Calculated properties

tetragonal VCaSrO4 [I4mm], ε_[001] = -0.8%, uniaxial / SevenNet-0 (machine-learned potential) / ΔE vs. the undeformed cell 0.294 meV atom⁻¹ / uniaxial tensile stress (negative in compression) -0.810 GPa
hexagonal ordered CaS0.5Te0.5 [P-6m2] / optB88-vdW / calculated minimum direct band gap 2.635 eV
trigonal PtHfS4 [P3m1] / r2SCAN+D3(BJ) / atomic volume 21 Å^3/atom
orthorhombic Hf2SrBaO6 [Imm2], at a pressure of 20 GPa / r²SCAN / relative permittivity εr (electronic contribution, averaged over directions) 4.278 / direction-averaged n(0) 2.068